DFT results

wurtzite aluminum nitride (space group P6<sub>3</sub>mc), pair made of O substituting for N and Zr substituting for Al, charge -1, spin 1/2, about Cs symmetry, nucleus: N with 3 Al at 1.85 to 1.88 Å and 1 Zr at 2.12 Å, 2.12 Å from the atom with the most spin, mean of 2 alike / hybrid DFT (HSE06) / a<sub>iso</sub>(¹⁴N): -0.28 MHz / nitrogen-14 anisotropic hyperfine parameter (A∥ − a)/2: 1.45 MHz / ¹⁴N nuclear quadrupole coupling constant: -0.83 MHz / asymmetry parameter η: 0.48 / atomic spin population (Voronoi partitioning): 0.042 electrons / local p-channel spin population (PAW-sphere projection): 0.009 electrons
β-Si3N4 (space group P63/m), Ag on Si's site, charge -2, spin 1/2, about Cs symmetry, nucleus: N with 2 Si at 1.63 to 1.64 Å and 1 Ag at 2.09 Å, 2.09 Å from the atom with the most spin, mean of 2 alike / DD-PBE0 on HSE06 geometries / a<sub>iso</sub>(¹⁴N): 3.51 MHz / nitrogen-14 anisotropic hyperfine parameter (A∥ − a)/2: 2.32 MHz / ¹⁴N nuclear quadrupole coupling constant: -0.91 MHz / atomic spin population (Voronoi partitioning): 0.042 electrons
h-boron nitride, pair made of Al substituting for B and a B-on-N antisite defect, at the measured lattice, charge +1, spin 1/2, about Cs symmetry, nucleus: N with 3 B at 1.45 Å, 3.13 Å from the atom with the most spin / PBEsol on HSE06 geometries / a<sub>iso</sub>(¹⁴N): 2.22 MHz / nitrogen-14 anisotropic hyperfine parameter (A∥ − a)/2: 0.90 MHz / ¹⁴N nuclear quadrupole coupling constant: 0.34 MHz / atomic spin population (Voronoi partitioning): 0.017 electrons
α-gallium nitride, Ir substituting for Ga, charge 0, spin 1, about Cs symmetry, nucleus: N with 3 Ga at 1.91 to 1.96 Å and 1 Ir at 2.04 Å, 2.04 Å from the atom with the most spin, mean of 2 alike / PBEsol on HSE06 geometries / a<sub>iso</sub>(¹⁴N): 6.49 MHz / nitrogen-14 anisotropic hyperfine parameter (A∥ − a)/2: 2.31 MHz / ¹⁴N nuclear quadrupole coupling constant: 0.76 MHz / atomic spin population (Voronoi partitioning): 0.161 electrons
carbon (C) (space group Fd-3m), pair made of a substitutional As atom and a substitutional N atom, charge +1, spin 1/2, about Cs symmetry, nucleus: N with 2 C at 1.44 Å and 1 As at 1.71 Å, part of the defect, 2.05 Å from the atom with the most spin / DD-PBE0 on HSE06 geometries / a<sub>iso</sub>(¹⁴N): 98.8 MHz / nitrogen-14 anisotropic hyperfine parameter (A∥ − a)/2: 9.19 MHz / ¹⁴N nuclear quadrupole coupling constant: -4.98 MHz / atomic spin population (Voronoi partitioning): 0.166 electrons
sinoite (disilicon dinitride oxide), Sc substituting for Si, charge 0, spin 1/2, about C1 symmetry, nucleus: N with 2 Si at 1.75 Å and 1 Sc at 2.19 Å, with the most spin / r2SCAN on HSE06 geometries (remark: in a test radical the isotropic part was over 25% off the all-electron value) / a<sub>iso</sub>(¹⁴N): 43.1 MHz / nitrogen-14 anisotropic hyperfine parameter (A∥ − a)/2: 34.2 MHz
hexagonal La2O3 (space group P-3m1), N on O's site next to N on O's site, charge -1, spin 1/2, on the O site with 6 La at a mean 2.73 Å and the O site with 4 La at a mean 2.39 Å, about Cs symmetry, nucleus: N with 6 La at 2.73 to 2.79 Å, 1 O at 3.07 Å and 1 N at 3.12 Å, part of the defect and with the most spin / DD-PBE0 on HSE06 geometries (remark: this charge is never the stable one) / a<sub>iso</sub>(¹⁴N): 13.2 MHz / nitrogen-14 anisotropic hyperfine parameter (A∥ − a)/2: 34.7 MHz / ¹⁴N nuclear quadrupole coupling constant: 6.01 MHz / atomic spin population (Voronoi partitioning): 0.857 electrons
o-hafnium oxide (space group Pca2<sub>1</sub>), pair made of N substituting for O and Sc substituting for Hf, charge +1, spin 1/2, on the O site with 3 Hf at a mean 2.10 Å, about C1 symmetry, nucleus: N with 1 O at 1.39 Å, 1 Sc at 2.08 Å and 1 Hf at 2.19 Å, part of the defect and with the most spin / hybrid DFT (HSE06) (remark: the electron may be partly the host's own) / a<sub>iso</sub>(¹⁴N): 29.5 MHz / nitrogen-14 anisotropic hyperfine parameter (A∥ − a)/2: 40.0 MHz / ¹⁴N nuclear quadrupole coupling constant: -7.39 MHz / asymmetry parameter η: 0.49 / atomic spin population (Voronoi partitioning): 0.780 electrons / s-orbital spin population in the atom's PAW sphere: 0.020 electrons
monoclinic zirconia (space group P2<sub>1</sub>/c), pair made of N substituting for O and Sc substituting for Zr, charge +1, spin 1/2, on the O site with 3 Zr at a mean 2.09 Å, about C1 symmetry, nucleus: N with 1 O at 1.38 Å, 1 Sc at 2.13 Å and 1 Zr at 2.25 Å, part of the defect and with the most spin / DD-PBE0 on HSE06 geometries / a<sub>iso</sub>(¹⁴N): 29.5 MHz / nitrogen-14 anisotropic hyperfine parameter (A∥ − a)/2: 39.6 MHz / ¹⁴N nuclear quadrupole coupling constant: -7.17 MHz / atomic spin population (Voronoi partitioning): 0.777 electrons